Calculations on trigonal K3DyF6 (No. 164) with DFT (r2SCAN) yield a shear modulus of 25 GPa and a Young's modulus E of 63 GPa. Calculations on Co2RhBi3 (P63/mcm) with r²SCAN+rVV10 yield a shear modulus of 44 GPa and a Young's modulus E of 115 GPa. Calculations on ScHfPt6 (Fm-3m) with DFT (r2SCAN) yield a shear modulus of 106 GPa and a Young's modulus E of 277 GPa. With r²SCAN+U, we obtain for LiFeP2O7 (P1) a shear modulus of 37 GPa and a Young's modulus E of 96 GPa. Calculations on hexagonal Ti4Mn2AlC5 (No. 194) with DFT (r2SCAN) yield a shear modulus of 153 GPa and a Young's modulus E of 369 GPa. With r²SCAN+rVV10, we obtain for P2O5 (P21) a shear modulus of 18.3 GPa and a Young's modulus E of 45.9 GPa. Measurements on P2O5 (amorphous) find a shear modulus of 12.1 GPa and a Young's modulus of 31.3 GPa (293 K). Calculations on cubic CaNiO2 (No. 227) with r²SCAN+U yield a shear modulus of 87 GPa and a Young's modulus E of 220 GPa. Calculations on triclinic NbWO4 (No. 2) with DFT (r2SCAN) yield a shear modulus of 110 GPa and a Young's modulus E of 291 GPa. With DFT (r2SCAN), we obtain for orthorhombic Zr3Nb2Sn2Si (No. 63) a shear modulus of 69 GPa and a Young's modulus E of 176 GPa. With DFT (r2SCAN), we obtain for tetragonal Mn4Ni2Pt2B (No. 123) a shear modulus of 68 GPa and a Young's modulus E of 179 GPa. With DFT (r2SCAN), we obtain for BaMgB8 (P4mm) a shear modulus of 131 GPa and a Young's modulus E of 301 GPa. With DFT (r2SCAN), we obtain for chalcopyrite CuAlS2 (No. 122) a shear modulus of 38 GPa and a Young's modulus E of 100 GPa. With DFT (r2SCAN), we obtain for Cs3Ca7Cl2F15 (Cmmm) a shear modulus of 24 GPa and a Young's modulus E of 63 GPa. With DFT (r2SCAN), we obtain for CrRu4Ga3 (I4/mmm) a shear modulus of 106 GPa and a Young's modulus E of 273 GPa. Calculations on monoclinic SrCo3(P2O7)2 (No. 14) with r²SCAN+U yield a shear modulus of 49 GPa and a Young's modulus E of 127 GPa. Calculations on triclinic Ag4Cu5O10 (No. 2) with DFT (r2SCAN) yield a shear modulus of 18 GPa and a Young's modulus E of 50 GPa. Calculations on orthorhombic Ba3PdSe4 (No. 47) with r²SCAN+rVV10 yield a shear modulus of 24 GPa and a Young's modulus E of 62 GPa. Calculations on tetragonal Mn5B3 (No. 140) with DFT (r2SCAN) yield a shear modulus of 167 GPa and a Young's modulus E of 389 GPa. Calculations on cubic HgTi2Te4 (No. 227) with DFT (r2SCAN) yield a shear modulus of 16 GPa and a Young's modulus E of 43 GPa. With DFT (r2SCAN), we obtain for L12 Mn3Ge (Pm-3m) a shear modulus of 68 GPa and a Young's modulus E of 160 GPa. With DFT (r2SCAN), we obtain for RbBaNiIrO6 (R-3m) a shear modulus of 44 GPa and a Young's modulus E of 114 GPa. With r²SCAN+rVV10, we obtain for rhombohedral In7P5S3 (No. 160) a shear modulus of 27 GPa and a Young's modulus E of 70 GPa. Calculations on KCoAs (P4/nmm) with r²SCAN+rVV10 yield a shear modulus of 12 GPa and a Young's modulus E of 31 GPa. With r²SCAN+U, we obtain for monoclinic LiYMn3O8 (No. 8) a shear modulus of 59 GPa and a Young's modulus E of 152 GPa.